We ran r2SCAN ΔSCF on r2SCAN+rVV10 geometries on an N atom (bonded to H and 2 C, and to Si of the surface) of intact adsorbed HNMe2 on amorphous SiO2 with 4.1 F per nm² (coverage 0.69 per nm²) (remark: its lab check passed, but had no case like this; one small patch, and a learned potential made the glass; the surface is metastable, as it has a lower form) and found that its core-level N 1s binding energy (from the vacuum level of the adsorbate-free surface, calibrated to one measured line) is 406.94 eV.
When an N atom (bonded to 2 C and Si, and to Mo of the surface; one of 2 alike) of intact adsorbed SiH2(NEt2)2 on pristine molybdenum (110) substrate (surface coverage 0.65 nm⁻²) is calculated with r2SCAN ΔSCF on r2SCAN+rVV10 geometries (remark: its lab check passed, but had no case like this; at best metastable, as a reacted form is lower), the core-level N 1s binding energy (from the Fermi level, calibrated to one measured line) is 398.78 eV.
When a surface N atom (bonded to H and 3 Ti, and to Al of the adsorbate; donating an H bond to N; 0.2 Å above the adsorbate-free surface's top heavy atom) beside intact adsorbed AlMe3 on NH-terminated TiN(111) (1 ML of NH on the sites of the next N layer) (surface coverage 1.08 nm⁻²) is calculated with PBEsol ΔSCF on r2SCAN+rVV10 geometries (remark: its lab check passed, but had no case like this; an idealized termination), the core-level N 1s binding energy (from the Fermi level, calibrated to one measured line) is 397.05 eV and the core-level N 1s binding-energy shift (relative to the substrate's own line) is -0.39 eV.
When a surface N atom (bonded to 4 Ta, and to Si of the adsorbate; 0.4 Å above the adsorbate-free surface's top heavy atom) beside reacted SiMe3(OMe) (split into C3H9Si (on N) and CH3O (on Ta)) on bare cubic TaN(100), distorted (coverage 0.65 per nm²) is calculated with PBEsol ΔSCF on r2SCAN+rVV10 geometries (remark: its lab check passed, but had no case like this; the thin slab distorts; the surface is metastable, as it has a lower form; the slab is probably too thin, so it may be 0.4 eV off; other products may be lower), the core-level N 1s binding energy (from the Fermi level, calibrated to one measured line) is 398.20 eV and the core-level N 1s binding-energy shift (relative to the substrate's own line) is -0.44 eV.
We ran PBEsol ΔSCF on r2SCAN+rVV10 geometries on an N atom (in a molecule with no bond to the surface; bonded to 3 C; one of 2 alike) of intact adsorbed 1,3-dimethylimidazol-2-ylidene on hydroxylated α-Al₂O₃(0001) (15.3 bridging OH/nm²) (surface coverage 0.73 nm⁻²) and found that its core-level N 1s binding energy (from the vacuum level of the adsorbate-free surface, calibrated to one measured line) is 405.67 eV.
We ran HSE06 ΔSCF on r2SCAN+rVV10 geometries on an N atom (bonded to 2 C and Si, and to Hf of the surface; one of 2 alike) of intact adsorbed SiH(NMe2)3 on fluorinated (1̄11) surface of monoclinic HfO₂ with 18.3 F atoms per nm² (surface coverage 0.76 nm⁻²) (remark: its lab check passed, but had no case like this; the surface is metastable, as it has a lower form; a bond of the surface opens) and found that its core-level N 1s binding energy (from the vacuum level of the adsorbate-free surface, calibrated to one measured line) is 406.75 eV.
We ran r2SCAN ΔSCF on r2SCAN+rVV10 geometries on an N atom (in C6H18N3O3Ti; bonded to 2 C and Ti; one of 3 alike) of the adsorbed product of the step O-Ti(NMe2)3* + O3 → O-Ti(NMe2)2(NMeCH2-OOOH)* (earlier: Ti(NMe2)4 binds at O-H and loses NMe2 as HNMe2) on hydroxylated anatase TiO₂(001) slab with 4.7 terminally bound OH per nm² of surface (surface coverage 0.78 nm⁻²) (remark: its lab check passed, but had no case like this; the real surface's full reconstruction is left out; the product may have lower forms) and found that its core-level N 1s binding energy (from the vacuum level of the adsorbate-free surface, calibrated to one measured line) is 403.31 eV.
We ran PBEsol ΔSCF on r2SCAN+rVV10 geometries on a surface N atom (bonded to 2 Si, and to Si of the adsorbate; 0.2 Å below the adsorbate-free surface's top heavy atom; one of 2 alike) beside reacted Si2Cl6 (split into Cl4Si2 (on N and Si) and 2 × Cl (on Si)) on adsorbate-free β-Si₃N₄(0001) (surface coverage 0.67 nm⁻²) (remark: its lab check passed, but had no case like this; the surface is metastable, as it has a lower form; other products may be lower) and found that its core-level N 1s binding energy (from the vacuum level of the adsorbate-free surface, calibrated to one measured line) is 403.75 eV and its core-level N 1s binding-energy shift (relative to the substrate's own line) is 0.94 eV.
When an N atom (in C12H33HfN4; bonded to H, 2 C and Hf; donating an H bond to O) of reacted Hf(NEtMe)4 (turned into C12H33HfN4 (with H from the slab, on O)) on hydroxylated (111)-oriented slab of bixbyite In₂O₃ with 3.4 bridged OH groups per nm² (surface coverage 0.56 nm⁻²) is calculated with HSE06 ΔSCF on r2SCAN+rVV10 geometries (remark: its lab check passed, but had no case like this; other products may be lower), the core-level N 1s binding energy (from the vacuum level of the adsorbate-free surface, calibrated to one measured line) is 404.15 eV.
When an N atom (bonded to 6 Ti at 2.06 to 2.16 Å; 3.0 Å from the defect's centre; 1.1 Å into the electrode from the electrode's outer plane that the polarization points towards) at Cl on O's site (1.5 Å into the orthorhombic Hf0.5Zr0.5O2 from the electrode's outer plane that the polarization points towards) in a stack of TiN(111)/o-Hf₀.₅Zr₀.₅O₂/TiN(111) capacitor with 5.6 excess O atoms/nm² is calculated with LAK ΔSCF on r2SCAN geometries (remark: atoms' shifts narrowly missed their lab check; one small model of the interface; the oxide has a head-to-head domain wall), the core-level N 1s binding energy (from the Fermi level, calibrated to one measured line) is 397.48 eV and the core-level N 1s binding-energy shift (relative to the mean line inside the electrode without the defect) is 0.59 eV.
We ran PBEsol ΔSCF on r2SCAN geometries on an N atom (bonded to 5 Ta at 2.10 to 2.23 Å; 3.1 Å from the defect's centre; in the electrode's outer plane) at Si on Hf's site (3.0 Å into the amorphous HfO2 from the electrode's outer plane) in a stack of amorphous HfO₂ sandwiched between TaN(001) electrodes with 4.8 additional O atoms/nm² (remark: atoms' shifts narrowly missed their lab check; one small model of the interface; the stack has a lower, rebuilt form; includes a wider rearrangement of the stack) and found that its core-level N 1s binding energy (from the Fermi level, calibrated to one measured line) is 397.95 eV, its core-level N 1s binding-energy shift (relative to the mean line inside the electrode without the defect) is -0.35 eV, its initial-state part of the N 1s shift (relative to the mean line inside the electrode without the defect) is -0.28 eV and its final-state (screening) part of the N 1s shift (relative to the mean line inside the electrode without the defect) is -0.07 eV.
We ran PBEsol ΔSCF on r2SCAN+rVV10 geometries on a surface N atom (bonded to 3 Ga, and to Si of the adsorbate; 0.2 Å above the adsorbate-free surface's top heavy atom) beside reacted SiCl4 (split into Cl3Si (on Ga and N) and Cl (on Ga)) on clean (101̄0)-oriented GaN surface (surface coverage 1.01 nm⁻²) (remark: its lab check passed, but had no case like this; other products may be lower) and found that its core-level N 1s binding energy (from the vacuum level of the adsorbate-free surface, calibrated to one measured line) is 402.97 eV and its core-level N 1s binding-energy shift (relative to the substrate's own line) is 0.89 eV.
We ran HSE06 ΔSCF on r2SCAN+rVV10 geometries on an N atom (bonded to 2 H, and to Si of the surface) of intact adsorbed NH2 on silicon (100) surface in the 2×1 reconstruction with one hydrogen atom bonded to each dimer atom (surface coverage 0.85 nm⁻²) (remark: its lab check passed, but had no case like this; at best metastable, as a reacted form is lower; a bond of the surface opens) and found that its core-level N 1s binding energy (from the vacuum level of the adsorbate-free surface, calibrated to one measured line) is 403.03 eV.
We ran HSE06 ΔSCF on r2SCAN+rVV10 geometries on an N atom (bonded to 3 H, and to Zr of the surface; donating an H bond to O) of intact adsorbed NH3 on pristine monoclinic ZrO₂(1̄11) (surface coverage 0.75 nm⁻²) (remark: its lab check passed, but had no case like this) and found that its core-level N 1s binding energy (from the vacuum level of the adsorbate-free surface, calibrated to one measured line) is 405.54 eV.
When an N atom (bonded to 2 C and Al) of intact adsorbed Al(NMe2)3 on Ru(0001) with one fcc-bound H atom per top-layer Ru atom (surface coverage 0.99 nm⁻²) is calculated with PBEsol ΔSCF on r2SCAN+rVV10 geometries (remark: its lab check passed, but had no case like this; a bond of the surface opens; the hole is probably overscreened in this small cell), the core-level N 1s binding energy (from the Fermi level, calibrated to one measured line) is 397.48 eV.
We ran r2SCAN ΔSCF on r2SCAN+rVV10 geometries on an N atom (bonded to 2 H and N, and to Ge of the surface) of intact adsorbed N2H4 on bare Ge(100), with buckled dimers (p(2×2)) (coverage 0.78 per nm²) and found that its core-level N 1s binding energy (from the vacuum level of the adsorbate-free surface, calibrated to one measured line) is 406.48 eV.
We ran HSE06 ΔSCF on r2SCAN+rVV10 geometries on an N atom (in C8H20N2OTa; bonded to C and Ta) of the adsorbed product of the step O-Ta(NtBu)(NEt2)2* + H2O → O-Ta(NtBu)(NEt2)(OH)* + HNEt2 (earlier: Ta(NtBu)(NEt2)3 binds at O-H and loses NEt2 as HNEt2) on amorphous InGaZnO₄ with 6.9 OH groups/nm² (surface coverage 0.86 nm⁻²) (remark: its lab check passed, but had no case like this; one small patch, and a learned potential made the glass; the surface is metastable, as it has a lower form; the product may have lower forms) and found that its core-level N 1s binding energy (from the vacuum level of the adsorbate-free surface, calibrated to one measured line) is 400.91 eV.
We ran HSE06 ΔSCF on r2SCAN+rVV10 geometries on an N atom (in NH2; bonded to 2 H, and to Ga of the surface) of the adsorbed product of the step NH3 → NH2* + H* (NH3 dissociates at a bond to H) on bare GaAs(110) (coverage 0.74 per nm²) (remark: its lab check passed, but had no case like this; the product may have lower forms) and found that its core-level N 1s binding energy (from the vacuum level of the adsorbate-free surface, calibrated to one measured line) is 401.82 eV.
When an N atom (bonded to 3 Si at 1.72 to 1.73 Å; 4.5 Å from the defect's centre; 1.0 Å into the amorphous SiO2 from the interface at the Si face (0001) of 4H-SiC) at an O vacancy (charge 0; 3.9 Å into the amorphous SiO2 from the interface at the Si face (0001) of 4H-SiC) in a stack of nitrided SiO₂ on the 4H-SiC{0001} faces is calculated with HSE06 ΔSCF (remark: atoms' shifts narrowly missed their lab check; one small model of the interface), the core-level N 1s binding energy (from the valence band maximum of 4H-SiC, calibrated to one measured line) is 396.00 eV.
When a surface N atom (bonded to 3 Al, and to Si of the adsorbate; level with the adsorbate-free surface's top heavy atom; one of 2 alike) beside reacted Si2H6 (split into H4Si2 (on N) and 2 × H (on Al)) on clean (101̄0)-oriented AlN surface (surface coverage 1.08 nm⁻²) is calculated with HSE06 ΔSCF on r2SCAN+rVV10 geometries (remark: its lab check passed, but had no case like this; other products may be lower), the core-level N 1s binding energy (from the vacuum level of the adsorbate-free surface, calibrated to one measured line) is 402.19 eV and the core-level N 1s binding-energy shift (relative to the substrate's own line) is 1.07 eV.